Simulation summary

rSCAN predicts that a neutral Rh-site vacancy in Al<sub>3</sub>RhSc<sub>2</sub>YSi<sub>2</sub> (Amm2, #38) (36-site supercell, all Δμ = 0 relative to the elemental phases) (remark: doubtful: it includes the strain energy of another functional's geometry) has a formation enthalpy of 3.76 eV.

PET-OMAD-S (machine-learned potential) gives a neutral Pt-site vacancy (site 3 of 4) in Pt<sub>2</sub>GeSi (Pmc2<sub>1</sub>, #26) (32-site supercell, all Δμ = 0 relative to the elemental phases) a formation enthalpy of 1.80 eV.

DFT (r2SCAN) gives a neutral In-on-Co antisite in In<sub>2</sub>CuCo (P6/mmm, #191) (36-site supercell, all Δμ = 0 relative to the elemental phases) a formation enthalpy of 1.00 eV.

DFT-PBEsol gives a neutral Ge-on-Si antisite (site 2 of 6) in Si8CGe7 (Cm) (32-atom cell, from the pure elements) a formation enthalpy of 0.07 eV.

PET-OMat-S (machine-learned potential) gives a neutral S-on-Se antisite (site 5 of 5) in Zn<sub>8</sub>SSe<sub>7</sub> (Cm, #8) (32-site supercell, all Δμ = 0 relative to the elemental phases) a formation enthalpy of -0.17 eV.

DFT (LDA) predicts that a neutral Cs-on-Rb antisite in CsRbC2 (Pnma) (32-atom cell, from the pure elements) (remark: doubtful: it includes the strain energy of another functional's geometry) has a formation enthalpy of -0.11 eV.

DFT (r2SCAN) gives a neutral V vacancy (next to 6 S) in W2V2S5Se3 (P3m1) (36-atom cell, from the pure elements) (remark: doubtful: it includes the strain energy of another functional's geometry) a formation enthalpy of 5.65 eV.

hybrid DFT (HSE06) gives a neutral S-site vacancy (next to 1 Cu, 2 In and 1 Sn) in Sn<sub>2</sub>In<sub>2</sub>CuAgS<sub>8</sub> (Imm2, #44) (28-site supercell, all Δμ = 0 relative to the elemental phases) (remark: doubtful: it includes the strain energy of another functional's geometry) a formation enthalpy of 2.13 eV.

MACE-MPA-0 (machine-learned potential) predicts that a neutral N-site vacancy (site 2 of 7) in InSc<sub>5</sub>YN<sub>7</sub> (Cm, #8) (28-site supercell, all Δμ = 0 relative to the elemental phases) has a formation enthalpy of 2.53 eV.

hybrid DFT (HSE06) predicts that a neutral Au-on-Al antisite in Al<sub>2</sub>AgAu<sub>2</sub>La (P-3m1, #164) (24-site supercell, all Δμ = 0 relative to the elemental phases) (remark: doubtful: it includes the strain energy of another functional's geometry) has a formation enthalpy of 0.65 eV.

MACE-MPA-0 (machine-learned potential) gives a neutral Zr-on-Ti antisite in TiZrTe<sub>4</sub> (P2/m, #10) (24-site supercell, all Δμ = 0 relative to the elemental phases) (remark: doubtful: it includes the strain energy of another functional's geometry) a formation enthalpy of -0.50 eV.

PET-OMat-S (machine-learned potential) predicts that neutral Ar at an interstitial site in CdSrCs<sub>2</sub>As<sub>2</sub> (P-4m2, #115) (48-site supercell, all Δμ = 0 relative to the elemental phases) has a formation enthalpy of 0.88 eV.

DFT (r2SCAN) predicts that a neutral Se self-interstitial in SnLaSe (I4/mmm, #139) (30-site supercell, all Δμ = 0 relative to the elemental phases) (remark: doubtful) has a formation enthalpy of -0.48 eV.

vdW-DF gives a neutral Ti-site vacancy (site 2 of 3) in PtTi<sub>3</sub>Si<sub>4</sub> (Pm, #6) (32-site supercell, all Δμ = 0 relative to the elemental phases) (remark: doubtful: it includes the strain energy of another functional's geometry) a formation enthalpy of 1.39 eV.

MACE-MPA-0 (machine-learned potential) predicts that a neutral As-on-Rh antisite (4-fold site) in Rh<sub>6</sub>SrSbAs<sub>3</sub> (P-6m2, #187) (33-site supercell, all Δμ = 0 relative to the elemental phases) has a formation enthalpy of 2.17 eV.

PET-MAD-S 1.6 (machine-learned potential) gives a neutral Nb-on-Ti antisite (next to 6 Nb and 8 Ti) in NbTi (I4/mmm, #139) (titanium-rich, 32 atoms/cell) a formation enthalpy of -0.34 eV.

DFT-PBEsol gives a neutral Mn-site vacancy (next to 2 Fe, 4 Mn and 8 Ni) in Ni<sub>5</sub>FeMn<sub>4</sub> (C2/m, #12) (30-site supercell, all Δμ = 0 relative to the elemental phases) a formation enthalpy of 1.35 eV.

SevenNet-l3i5 (machine-learned potential) predicts that a neutral O-site vacancy (next to 2 Nb and 1 Ti) in TiNb<sub>2</sub>HfO<sub>8</sub> (C2, #5) (36-site supercell, all Δμ = 0 relative to the elemental phases) has a formation enthalpy of 4.19 eV.

PET-MAD-S 1.6 (machine-learned potential) gives neutral H at an interstitial site in Ga<sub>4</sub>Cu<sub>3</sub>La (P4/mmm, #123) (32-site supercell, all Δμ = 0 relative to the elemental phases) a formation enthalpy of -0.17 eV.

DFT (LDA) predicts that a neutral Zn-on-Te antisite (site 1 of 3) in Zn<sub>5</sub>MgS<sub>3</sub>Te<sub>3</sub> (P3m1, #156) (36-site supercell, all Δμ = 0 relative to the elemental phases) (remark: doubtful: it includes the strain energy of another functional's geometry) has a formation enthalpy of 3.53 eV.

r2SCAN+SOC gives a neutral Pd-on-In antisite in InPd<sub>3</sub>Ba<sub>2</sub> (R-3m, #166) (24-site supercell, all Δμ = 0 relative to the elemental phases) a formation enthalpy of -0.42 eV.

hybrid DFT (HSE06) predicts that a neutral Mn-on-Mg antisite in Li2MgMnF6 (R3) (40-atom cell, from the pure elements) (remark: doubtful: it includes the strain energy of another functional's geometry) has a formation enthalpy of 2.50 eV.

hybrid DFT (HSE06) gives a neutral Mg-site vacancy in AgNiMg<sub>2</sub> (Fm-3m, #225) (32-site supercell, all Δμ = 0 relative to the elemental phases) (remark: doubtful: it includes the strain energy of another functional's geometry) a formation enthalpy of 1.97 eV.

hybrid DFT (HSE06) gives a neutral P-site vacancy (site 2 of 5) in AlB<sub>5</sub>P<sub>5</sub>As (Pm, #6) (24-site supercell, all Δμ = 0 relative to the elemental phases) (remark: doubtful: it includes the strain energy of another functional's geometry) a formation enthalpy of 5.09 eV.